Simulation summary

aqueous cleavage of the Si-Si bond of Si(OH)2-Si on an edge of a ten-atom cage cut from silicon and capped with H, as on a (100) face (a cluster model of silicon) by acid hydrolysis with H3O⁺, 3 further explicit waters, etchant at 1 mol/L, direct path with no adduct
functional: PBE0-D3(BJ)/SMD//B3LYP-D4
remark: this method missed its lab check; the change with temperature is unreliable; probably too high, as the hydronium must stay beside the bond
log10 of the Eyring rate per bond in s⁻¹ (80 °C, 1 mol/L of etchant): -6.4
log10 of the Eyring rate per bond in s⁻¹ (160 °C, 1 mol/L of etchant): -5.0

molecular O2 at an interstitial site in a-In-Ga-O (In:Ga atomic ratio 1:2)
functional: HISS
remark: a learned potential made the glass; not checked against measurements; it may sooner change its charge at most sites; a lower hop is often missed; one hop doesn't show how mobile it is; the sites that gave a value needn't be typical
standard deviation over sites beside voids of the lowest single-hop barrier (charge 0, O2 moves to another place): 0.95 eV

cobalt metal (Co) in Fm-3m, #225, freestanding 3 nm thick membrane with (111) surface orientation, made, 15 atomic layers, 300 K, current along [10-1]
functional: RPBE on rescaled PBEsol geometries
remark: not checked against measurements
ballistic conductance per width: 49.1 G₀/nm
ballistic conductance per cross-sectional area: 1.24 ×10¹⁵ S/m²
ratio to the bulk's ballistic conductance per area: 0.775
ratio to the bulk's conductivity (at the same constant relaxation time): 0.788
share of the ballistic conductance in the majority spin channel: 41 %

rutile germanium(IV) oxide in P4_2/mnm, #136, Ru on the Ge site, net spin 3 μB at charge +1 and 2 μB at charge 0
functional: DD-r²SCAN
transition level above valence band (+1/0): 1.46 eV
transition level below conduction band (+1/0): 3.54 eV

wurtzite AlN in P63mc, Ge on Al's site next to S on N's site, charge -1, spin 1/2, about Cs symmetry, nucleus: Ge with 2 N at 2.00 Å, 1 S at 2.52 Å and 2 Al at 2.58 Å, part of the defect and with the most spin
functional: DD-PBE0 on HSE06 geometries
quadrupole coupling eQVzz/h of ⁷³Ge: 67.1 MHz
net spin on the atom (in its Voronoi cell): 0.410 electrons

a-In-Zn-O (cation ratio In:Zn = 5:1), O atom (bonded to 3 In and 1 Zn; 3.15 Å from the defect) at interstitial H (charge -1; as H on metal; nearest metals In at 1.9 Å, In at 2.0 Å, Zn at 2.7 Å, In at 3.2 Å and In at 3.4 Å)
functional: r2SCAN
remark: not checked against measurements; a learned potential made the glass; usually not the lowest form at this charge; without the cell's charged background, about 0.2 eV higher per unit of positive charge; with the core hole its sign may differ
initial-state O 1s binding-energy shift (relative to its element's mean in the defect-free film): 0.10 eV
initial-state O 1s binding-energy shift (relative to the same atom without the defect): 0.25 eV

SiH2I2* → SiH2I* + I* step on NiSi(111) with Ni/Si termination and a dmap precoverage of 1.9 nm⁻², 1.54 nm² cell, dmap: 1-dimethylamino-2-propoxide
functional: harmonic transition-state theory on RPBE//rev-vdW-DF2
remark: the layer has a lower arrangement that the search missed; the reactant is unbound in this method, so this means little
log10 of the forward rate constant in s⁻¹ (200 °C): 9.2
log10 of the forward rate constant in s⁻¹ (300 °C): 9.7
log10 of the forward rate constant in s⁻¹ (400 °C): 10.1

reaction of InF2I with HI to form InFI2 and HF in the gas phase
functional: ωB97M-V//ωB97X-D3(BJ)
reaction enthalpy at 298 K: -82.4 kJ/mol
Gibbs energy of reaction at 100 °C and 1 bar: -79.2 kJ/mol
Gibbs energy of reaction at 200 °C and 1 bar: -78.2 kJ/mol
Gibbs energy of reaction at 300 °C and 1 bar: -77.1 kJ/mol
Gibbs energy of reaction at 400 °C and 1 bar: -76.0 kJ/mol

O on As's site near the interface of Al2O3 on As-terminated In0.5Ga0.5As(001), 9.4 Å into the In0.5Ga0.5As from interface 2, the lower As-terminated (001) face of In0.5Ga0.5As against Al2O3, at a site bonded to 2 Ga + 2 In
functional: TASK
remark: one site in one model; shallow levels aren't counted
stable charge with the Fermi level at the VBM of In0.5Ga0.5As: 1 e
stable charge with the Fermi level at the CBM of In0.5Ga0.5As: -1 e

reaction Ti(N(CH3)2)2Cl2* → Ti(N(CH3)2)2Cl* + Cl* on Si-terminated C54-TiSi2(111) precovered with 17.6 Ti per nm², 1.36 nm² cell
functional: optB88-vdW//rev-vdW-DF2
remark: the same calculation in rev-vdW-DF2 missed its lab check on clean surfaces' barriers; the program warned about an electronic state
energy of the transition state relative to the gas-phase reactant: -4.48 eV
energy of the transition state less that on the clean surface, both relative to the gas: -3.54 eV

α-quartz silicon(IV) oxide, Zr on the Si site complexed with C on the Si site, charge -1, spin 1/2, about C1 symmetry, nucleus: O with 1 C at 1.37 Å and 1 Si at 1.62 Å, 1.37 Å from the atom with the most spin
functional: HSE06
remark: a lower, rearranged state exists
net p spin on the atom (in its PAW sphere): 0.055 electrons

wurtzite gallium mononitride in P6_3mc, #186, In on the Ga site complexed with Ca on the Ga site, charge +1, spin 1, about Cs symmetry, nucleus: N with 4 Ga at 1.93 to 1.95 Å, 2.89 Å from the atom with the most spin, mean of 2 alike
functional: DD-PBE0 on HSE06 geometries
isotropic ¹⁴N hyperfine coupling a: 1.64 MHz
axial ¹⁴N hyperfine coupling b (A∥ = a + 2b): 2.01 MHz
quadrupole coupling eQVzz/h of ¹⁴N: 0.37 MHz
net spin on the atom (in its Voronoi cell): 0.072 electrons

iridium monosilicide (IrSi) in Pnma, #62, F at a vacancy trap on the Ir sublattice
functional: RPBE on rescaled r²SCAN geometries
remark: not checked against measurements
log10 of the vacancies per host atom needed to trap half of the F (100 °C): -31.2
log10 of the vacancies per host atom needed to trap half of the F (400 °C): -17.3
log10 of the vacancies per host atom needed to trap half of the F (800 °C): -10.9

CHOH adsorbed on Mo(110) with an I precoverage of 5.3 nm⁻², 1.12 nm² cell
functional: rev-vdW-DF2
remark: this method missed its lab check on clean surfaces; an adsorbed state may be short-lived
change in adsorption energy from the clean surface (positive if weaker): 0.65 eV

monoclinic gallium sesquioxide, Li on the Ga site complexed with In on the Ga site, charge -1, spin 1/2, on the Ga site with 4 O at a mean 1.84 Å and the Ga site with 6 O at a mean 2.00 Å, about C1 symmetry, nucleus: Ga with 6 O at 1.84 to 2.12 Å, 4.21 Å from the atom with the most spin
functional: r²SCAN on HSE06 geometries
remark: the isotropic part lacks core polarization; in a test radical the isotropic part was over 25% off the all-electron value
isotropic ⁶⁹Ga hyperfine coupling a: -15.9 MHz
axial ⁶⁹Ga hyperfine coupling b (A∥ = a + 2b): 0.62 MHz

bare θ-TaN(0001), ending in Ta, ordered monolayer of the phosphonic acid C6H7O3P (R-PO(OH)2 → RPO3H* + ½ H2, R = phenyl), 3.36 molecules per nm², 1 per cell
functional: optB88-vdW on rev-vdW-DF2 geometries
remark: not checked against measurements; the uncoated surface has a lower, rebuilt form; a packing that reacted further is lower, so the layer may not last
reaction energy per molecule (from the uncoated surface and the gas, negative if favourable): -3.43 eV

gaseous SeMe(tBu), name: (tert-butyl)(methyl)selenium
functional: ωB97X-D3(BJ)
Hirshfeld charge on the Se atom: -0.02 e
Hirshfeld charge on the methyl ligand: 0.00 e
Hirshfeld charge on the tert-butyl ligand: 0.01 e

slab model of the monoclinic ZrO2 (-111) surface (P21/c, free-standing, 6 cation layers), with 2 H2O taken up on each face, doped with 1 Ti for Zr per 44 Å² cell, dopants in the outermost cation layer
functional: PBEsol on r²SCAN+rVV10 geometries
remark: not checked against measurements
solution energy (taking up rutile TiO2 and giving off monoclinic ZrO2): 0.213 eV per Ti

N,F-codoped tetragonal HfO2 (P42/nmc) with anion-site fractions of 1.56% N and 1.56% F, stress-free, Hf32O62NF cell
functional: HSE06 on r²SCAN+rVV10 geometries
remark: not checked against measurements
calculated band gap (counting any defect levels): 5.6 eV

amorphous InGaZnO4 (cooled at 3 K/ps), random O atom, defect-free
functional: r²SCAN with a full core hole
remark: such values missed their lab check; a learned potential made the glass
centroid of the O K-edge absorption (over 528 to 548 eV, with 1 eV broadening, calibrated to ZnO's measured peak, highest of 64 sites): 539.15 eV
scatter (1σ) of the centroid of the O K-edge absorption (over 64 sites): 0.27 eV
centroid of the O K-edge absorption (over 528 to 548 eV, with 1 eV broadening, calibrated to ZnO's measured peak, mean over the 8 sites where it's bonded to 2 Ga and 1 Zn): 538.78 eV
centroid of the O K-edge absorption (over 528 to 548 eV, with 1 eV broadening, calibrated to ZnO's measured peak, mean over the 3 sites where it's bonded to 1 Ga and 3 Zn): 538.44 eV
centroid of the O K-edge absorption (over 528 to 548 eV, with 1 eV broadening, calibrated to ZnO's measured peak, mean over the 5 sites where it's bonded to 2 In and 1 Ga): 538.46 eV

decomposition of surface-bound CH3F to surface-bound CH3 and fluorine adatom on Rh(100)
functional: optB88-vdW//rev-vdW-DF2
remark: not checked against measurements
reaction energy (each species adsorbed separately): -0.71 eV

osmium (Os) in P6_3/mmc, #194, interstitial F diffusion, in the fastest direction, along [001]
functional: r²SCAN+rVV10 + harmonic transition-state theory on rescaled r²SCAN geometries and vibrations
remark: not checked against measurements; most of the impurity would be trapped at vacancies, so a measured diffusivity would be lower; reaching this path from the most stable site may cost more
log10 of the diffusivity in m²/s (100 °C): -21.2
log10 of the diffusivity in m²/s (400 °C): -14.5
log10 of the diffusivity in m²/s (800 °C): -11.3
activation energy of diffusion (Arrhenius slope at 400 °C): 1.12 eV
log10 of the diffusion prefactor D0 in m²/s (400 °C): -6.0

the aqueous cleavage of the Si-H bond of SiH(GeH3)2-H (a cluster model of SiGe) by OH⁻ with N(CH3)4⁺, 3 further explicit waters, etchant at 1 mol/L, its parts already together, associative path
functional: PBE0-D3(BJ)/SMD//B3LYP-D4
remark: this method missed its lab check; rough, as its top isn't a saddle
Gibbs energy barrier at 25 °C (largest rise from the reactants or any minimum reached first): 67.1 kJ/mol
log10 of the Eyring rate per bond in s⁻¹ (25 °C, 1 mol/L of preassociated etchant): 1.0

BeSe in F-43m, cleavage on the (100) plane, cut between atomic planes 1.29 Å apart, with Se outermost on one side and Be on the other
functional: r2SCAN
remark: on a k-mesh that may miss the band edges
calculated band gap (at a rigid opening of 0.15 Å): 3.01 eV
calculated band gap (at a rigid opening of 0.3 Å): 2.72 eV
calculated band gap (at a rigid opening of 0.45 Å): 2.26 eV
calculated band gap (at a rigid opening of 0.6 Å): 1.64 eV
calculated band gap (at a rigid opening of 0.8 Å): 0.80 eV
calculated band gap (at a rigid opening of 0.9 Å): 0.41 eV